First-principles data

## rock-salt thallium bromide (110), 13.9 Å film
HSE06@PBE results
CBM depth below vacuum: 2.7 eV

## SnSeS (P1), sheet, 1 layer
HSE06@PBE results
remark: doubtful
CBM depth below vacuum: 5.1 eV

## ordered In0.5Ga0.5Te (P63mc, no. 186), 2D form, 1 layer
PBE+D4 results
remark: doubtful
CBM depth below vacuum: 3.9 eV

## ordered In0.5Ga0.5Se (R3m, no. 160), 2D form, 2 layers
PBE+D3(BJ) results
remark: doubtful
CBM depth below vacuum: 4.7 eV

## B2NP (11-20) (R3m, no. 160), 7.2 Å film
DFT (r2SCAN) results
CBM depth below vacuum: 4.7 eV

## ordered In0.5Al0.5P0.5As0.5 (11-20) (P3m1, no. 156), 8.1 Å film
HSE06@PBE results
CBM depth below vacuum: 3.6 eV

## GeSSe (P3m1), sheet, 3 layers
hybrid DFT (HSE06) results
remark: doubtful: the step to a band edge, which was taken from another method's bands, may not hold here
CBM depth below vacuum: 6.0 eV

## ordered Cd0.5Hg0.5Se0.5Te0.5 (11-20) (P3m1, no. 156), 6.8 Å film
DFT (r2SCAN) results
CBM depth below vacuum: 4.1 eV

## silicon phosphide (SiP), 2D form
optB88-vdW results
CBM depth below vacuum: 4.0 eV

## ordered MoS1.5Se0.5 (Pmn21, no. 31), 2D form, 2 layers
PBE+D3(BJ) results
remark: doubtful
CBM depth below vacuum: 4.6 eV

## diamond-cubic Ge (Fd-3m), (111) surface, 6.6 Å film, hydrogen-capped
DFT (PBEsol) results
CBM depth below vacuum: 3.9 eV

## ordered W0.5Mo0.5SSe (Pm, no. 6), 2D form, 1 layer
DFT (r2SCAN) results
remark: doubtful
CBM depth below vacuum: 4.3 eV

## SnSb2Te4 (R-3m), sheet, 1 layer
rev-vdW-DF2 results
CBM depth below vacuum: 4.4 eV

## α-arsenic telluride, 2D form, 2 layers
HSE06@PBE results
CBM depth below vacuum: 4.0 eV

## zinc-blende CdSe (F-43m), (110) surface, 11.0 Å film
LAK results
CBM depth below vacuum: 4.3 eV
lab value: CdSe (P63mc): electron affinity = 4.95 eV (approximate value)

## 2H-tin disulfide (P-3m1, no. 164), 2D form, 2 layers
DFT (LDA) results
CBM depth below vacuum: 5.5 eV
lab value: SnS2 (P-3m1): electron affinity = 4.16 eV (single crystal, 300 K, slight surface contamination, possible band bending, XPS and IPES)